Calculated properties

formula  symmetry  theory  volume [Å³ per atom]
monoclinic NaK$_{2}$RbCl$_{4}$  #10  HSE12s  30.7